Simulation summary

With ωB97M-V//ωB97X-D3(BJ), we obtain for gaseous LaCl3(NMe3) (name: trichloro(trimethylamine)lanthanum) a La 5d character of the excess-electron orbital in the relaxed anion of 46 %, a La 6s character of the excess-electron orbital in the relaxed anion of 33 %, an added-electron orbital character not attributable to occupied free-atom shells (geometry-optimized anion) of 16 % and a root-mean-square (RMS) radius of the orbital occupied by the extra electron in the geometry-optimized anion of 2.5 Å.